Computed values

cubic MgScAu2 (110) surface (Fm-3m), t_film = 9.3 Å | r²SCAN+SOC | electronic density of states near the Fermi level (within about 0.2 eV): 0.565 states/eV per atom
hexagonal ScIrGa (10-10) surface (P-62m), t_film = 12.1 Å | vdW-DF-C09 | electronic density of states near the Fermi level (within about 0.2 eV): 0.678 states/eV per atom
tetragonal DyAgSb2 (P4/nmm) | HSE06 | electronic density of states near the Fermi level (within about 0.2 eV): 0.252 states/eV per atom | spin polarization near E_F: 3.70 % | largest local magnetic moment (spin contribution): 5.040 μB
orthorhombic Pd4Sn (100) surface (Fdd2), t_film = 4.8 Å | PBEsol (remark: doubtful: the cells may differ in a second way, such as a distortion that only some of them made, so their differences needn't come from the stated change) | electronic density of states near the Fermi level (within about 0.2 eV): 0.724 states/eV per atom
tetragonal LaPdGeP (100) surface (P4/nmm), t_film = 10.4 Å | vdW-DF-cx | electronic density of states near the Fermi level (within about 0.2 eV): 0.578 states/eV per atom
tetragonal La4YCu5 (P4/mmm) | r2SCAN | electronic density of states near the Fermi level (within about 0.2 eV): 0.785 states/eV per atom
Pt3Ni5 (R3m) | PBEsol | electronic density of states near the Fermi level (within about 0.2 eV): 1.593 states/eV per atom | spin polarization near E_F: -67.71 % | largest local magnetic moment (spin contribution): 0.798 μB
tetragonal LaPdZnGa2 (100) surface (I-4m2), t_film = 6.5 Å | r2SCAN | electronic density of states near the Fermi level (within about 0.2 eV): 0.640 states/eV per atom
trigonal Ru3CuAl2 (11-20) surface (P-3m1), t_film = 8.4 Å | HISS | electronic density of states near the Fermi level (within about 0.2 eV): 0.383 states/eV per atom
AgCo2NiF8, (010) film, thickness t ≈ 10 Å (ordered-cell indices), H substitution at the outermost F sites | PBEsol | electronic density of states near the Fermi level (within about 0.2 eV): 0.580 states/eV per atom | spin polarization near E_F: -74.72 % | largest local magnetic moment (spin contribution): 2.746 μB
tetragonal CoIn2 (101) surface (I4/mcm), t_film = 10.5 Å | LDA (remark: doubtful) | electronic density of states near the Fermi level (within about 0.2 eV): 0.704 states/eV per atom
TaPd3 (Pmmn), (100) surface, 11.3 Å film | r²SCAN+SOC | electronic density of states near the Fermi level (within about 0.2 eV): 0.498 states/eV per atom
Y3Rh2Au3, (10-10) film, thickness t ≈ 12 Å (ordered-cell indices), Co substitution at the outermost Rh sites | PBEsol | electronic density of states near the Fermi level (within about 0.2 eV): 0.514 states/eV per atom
rhombohedral Ba2Pd6SiAs (R-3m) | PBEsol | electronic density of states near the Fermi level (within about 0.2 eV): 0.404 states/eV per atom | Hill shear modulus: 27.37 GPa | Young's modulus E in the Hill approximation: 75.25 GPa | elastic tensor component C11: 152.4 GPa | elastic tensor component C12: 77.83 GPa | elastic tensor component C13: 76.64 GPa
tetragonal SrAuBi2 (100) surface (P4/nmm), t_film = 4.7 Å | r²SCAN+SOC | electronic density of states near the Fermi level (within about 0.2 eV): 0.501 states/eV per atom
hexagonal Ru2Co (11-20) surface (P-6m2), t_film = 7.9 Å | r2SCAN | electronic density of states near the Fermi level (within about 0.2 eV): 1.046 states/eV per atom | spin polarization near E_F: -3.86 % | largest local magnetic moment (spin contribution): 2.110 μB